First-principles data

Calculations on a Fe2Pd3Au(100) slab in No. 123 (terminated by a half-occupied layer of Fe2Au over 3 Pd) with DFT-r2SCAN yield a moment within spheres of topmost atoms (Fe) of 3.28 μB and a moment within spheres of topmost atoms (Pd) of 0.31 μB.
Calculations on a CeCo2Si2(103) slab in No. 139 (terminated by Co over Si) with DFT-r2SCAN yield a moment within spheres of topmost atoms (Co) of 1.29 μB and a moment within spheres of topmost atoms (Ce) of 0.91 μB.
Calculations on a C10H10Cl4MnN2(20-1) slab in No. 15 (terminated by H over CH) with r²SCAN+rVV10 yield a moment within spheres of topmost atoms (Mn) of 4.36 μB.
With r²SCAN+U, we obtain for a ZnFe2(AsO4)2(OH)2(010) slab in No. 14 (terminated by OH (out of FeAsO3H) over O, FeAsO2 (out of FeAsO3H), O, Zn, O and FeAsO3H) a moment within spheres of topmost atoms (Fe) of 3.70 μB.